Pr2Hf2O7 (Fd-3m) / HSE06 hybrid DFT (remark: 4f levels left out) / calculated minimum direct band gap: 5.67 eV